Hf5Te8 (C2/m), I_{Te} (site 1 of 3), on 1 of 16 sublattice sites by r2SCAN meta-GGA -> density of states within about 0.4 eV of the Fermi energy 0.472 states/eV per atom